DFT results

rhombohedral Ni5O8 (space group R-3m), gap: HSE06, wavelength: 329, period: 90, width: 27, height: 135 / Meep, on r²SCAN+U with the gap of HSE06 / wire-grid polarizer extinction ratio at 329 nm: 32.8 dB / wire-grid polarizer transmittance at 329 nm: 64 %